DFT results

1. tetragonal Sr2Au3Ga4Sb (P-4m2): r2SCAN average partial charge on strontium by Bader partitioning 1.43 e, average partial charge on gold by Bader partitioning -1.16 e, average partial charge on gallium by Bader partitioning 0.24 e, average partial charge on antimony by Bader partitioning -0.33 e
2. K4Ce3AcSe8 (R-3m): r2SCAN+rVV10 average partial charge on potassium by Bader partitioning 0.80 e, average partial charge on cerium by Bader partitioning 1.82 e, average partial charge on actinium by Bader partitioning 1.99 e, average partial charge on selenium by Bader partitioning -1.33 e
3. monoclinic Ca3RhSn3 (C2/m): r2SCAN average partial charge on calcium by Bader partitioning 1.37 e, average partial charge on rhodium by Bader partitioning -1.26 e, average partial charge on tin by Bader partitioning -0.95 e
4. trigonal Hf2N2S (P-3m1): r2SCAN average partial charge on hafnium by Bader partitioning 2.40 e, average partial charge on nitrogen by Bader partitioning -1.74 e, average partial charge on sulfur by Bader partitioning -1.32 e
5. tetragonal LaCoIrSn2 (P4/nmm): r2SCAN average partial charge on lanthanum by Bader partitioning 1.57 e, average partial charge on cobalt by Bader partitioning -0.56 e, average partial charge on iridium by Bader partitioning -1.03 e, average partial charge on tin by Bader partitioning 0.01 e
6. monoclinic ordered PbSe0.2S0.8 (C2/m): r2SCAN+rVV10 average partial charge on lead by Bader partitioning 1.03 e, average partial charge on selenium by Bader partitioning -0.95 e, average partial charge on sulfur by Bader partitioning -1.05 e
7. Sr2Pd3ZnSn4 (P-4m2): r2SCAN average partial charge on strontium by Bader partitioning 1.41 e, average partial charge on palladium by Bader partitioning -0.93 e, average partial charge on zinc by Bader partitioning -0.07 e, average partial charge on tin by Bader partitioning 0.01 e
8. tetragonal ScIr2Al (P4/mmm): r2SCAN average partial charge on scandium by Bader partitioning 1.61 e, average partial charge on iridium by Bader partitioning -1.86 e, average partial charge on aluminum by Bader partitioning 2.11 e
9. orthorhombic HfZrTiRh (Imm2): r2SCAN average partial charge on hafnium by Bader partitioning 0.86 e, average partial charge on zirconium by Bader partitioning 0.64 e, average partial charge on titanium by Bader partitioning 0.63 e, average partial charge on rhodium by Bader partitioning -2.13 e
10. orthorhombic Tl2SeOF4 (Cmcm): r2SCAN+rVV10 average partial charge on thallium by Bader partitioning 0.89 e, average partial charge on selenium by Bader partitioning 2.21 e, average partial charge on oxygen by Bader partitioning -1.09 e, average partial charge on fluorine by Bader partitioning -0.72 e
11. tetragonal YCoB4 (I4/mmm): r2SCAN average partial charge on yttrium by Bader partitioning 1.89 e, average partial charge on cobalt by Bader partitioning -0.05 e, average partial charge on boron by Bader partitioning -0.46 e
12. cubic Ca8N4S (F-43m): r2SCAN average partial charge on calcium by Bader partitioning 1.36 e, average partial charge on nitrogen by Bader partitioning -2.09 e, average partial charge on sulfur by Bader partitioning -1.62 e
13. monoclinic CoPdTe4 (C2/m): r2SCAN+rVV10 average partial charge on cobalt by Bader partitioning 0.14 e, average partial charge on palladium by Bader partitioning -0.19 e, average partial charge on tellurium by Bader partitioning 0.01 e
14. monoclinic Na3AcBi2Se6 (C2/m): r2SCAN+rVV10 average partial charge on sodium by Bader partitioning 0.86 e, average partial charge on bismuth by Bader partitioning 1.18 e, average partial charge on actinium by Bader partitioning 1.99 e, average partial charge on selenium by Bader partitioning -1.15 e
15. triclinic C32H32N2O2 (P-1): r2SCAN+rVV10 average partial charge on carbon by Bader partitioning 0.12 e, average partial charge on hydrogen by Bader partitioning 0.04 e, average partial charge on oxygen by Bader partitioning -1.16 e, average partial charge on nitrogen by Bader partitioning -1.30 e
16. Sr9Cr5O18 (Cmc21): r2SCAN+U average partial charge on strontium by Bader partitioning 1.59 e, average partial charge on chromium by Bader partitioning 1.92 e, average partial charge on oxygen by Bader partitioning -1.33 e